formula & space group & case & method & remark & result \\
\hline
NiCuSi & F-43m & neutral Si vacancy, 24-atom cell & GGA-PBEsol & - & mean outward shift of the defect site's first shell of neighbours -0.025 Å; largest shift of a host atom 0.028 Å \\
HfO2 & Pca2_1 & (100) slab, t_film = 10.5 Å & DFT-LDA & doubtful: it includes the strain energy of another functional's geometry & surface energy 2.02 J/m2 \\
Mo2SeTe3 & P3m1 & neutral Te vacancy (site 1 of 3), 24-atom cell & rev-vdW-DF2 & - & mean outward shift of the defect site's first shell of neighbours -0.046 Å; largest shift of a host atom 0.069 Å \\
Ti2Zr2HfN5 & Cm & B replacing N (next to 1 Hf, 1 Ti and 4 Zr), 1 in every 15 substituted & GGA-PBEsol & - & substitution energy 2.84 eV \\
Fe & - & thin film exposing the (001) face, ~14 Å thick & GGA-PBE & doubtful & work function 4.82 eV \\
As4S4TeSe & Imm2 & - & rev-vdW-DF2 & - & hole mass (harmonic mean over directions) 0.596 m_e \\
wurtzite MgTe & - & Bi replacing Mg, 1 in every 18 substituted & PBEsol+D3(BJ) & - & net spin moment of the cell 1 μB; largest spin moment on one atom 0.240 μB \\
NbLaBa2O6 & C2/m & - & GGA-PBE & - & lattice constant a 10.61 Å; lattice constant b 6.138 Å; lattice constant c 6.205 Å \\
ZrCdAu6S6 & R3 & - & MACE-MPA-0+D3(BJ) (machine-learned potential) & - & bulk modulus 32 GPa \\
AgCu2Sn & Pmn21 & - & PET-OMAD-S (machine-learned potential) & - & volume 15.3 Å³/atom \\
Sn4RbP3O12 & F-43c & - & r2SCAN meta-GGA & - & volume 17.9 Å³/atom \\
zinc-blende SiGe & F-43m & (110) surface, 3.9 Å film, hydrogen-capped & HSE06@PBE & - & ionization potential 5.38 eV \\